Calculated properties

Q: What does MACE-MPA-0 (machine-learned potential) give for Y3NiZn2Al3 in P-62m (+2% uniaxial strain along [0001], other dimensions held)?
A: The energy relative to the unstrained structure is 2.749 meV atom⁻¹ and the σ (uniaxial, tension positive) is 2.226 GPa.